Calculated properties

[optB86b-vdW] intermetallic MnCoPtNi (Pmmm, orthorhombic), -0.75% biaxial strain parallel to (001): volume = 12 A^3/atom
[r2SCAN] molybdenum gallium antimonide (MoGaSb) (I4mm, tetragonal): average DOS within approximately ±0.4 eV of the Fermi level = 0.194 states/eV per atom, highest Γ-point phonon frequency of the simulation cell = 239.3 cm⁻¹
[DSH] BVO4 (I41/amd): calculated Eg = 2.6 eV
[HSE06] intermetallic TaVAu6 (Cmmm, orthorhombic): average DOS within approximately ±0.2 eV of the Fermi level = 0.263 states/eV per atom, spin polarization near the Fermi level = 32.73 %, maximum atom-resolved spin moment = 2.683 μB
[PET-OMAD-S (machine-learned potential)] CaMg5Sb4 (P-3m1) (remark: without LO-TO splitting): highest-frequency Γ mode without LO–TO splitting = 244 cm⁻¹
[PBEsol] CdSbAs (R3m): average DOS within approximately ±0.4 eV of the Fermi level = 0.393 states/eV per atom, highest Γ-point phonon frequency of the simulation cell = 171.0 cm⁻¹
[HSE06] intermetallic NbRuNiAl (I-4m2, tetragonal): frequency of the lowest Γ-point optical mode (negative values denote imaginary frequencies) = 156.2 cm⁻¹
[r2SCAN+D3(BJ)-ATM] FrRbTiCl6 (F-43m): volume = 29 A^3/atom